Crystal  Symmetry  Functional  Atomic volume [Å3/atom]
Ba$_{8}$Ta$_{3}$V$_{3}$O$_{23}$  R3m, no. 160  r2SCAN meta-GGA  15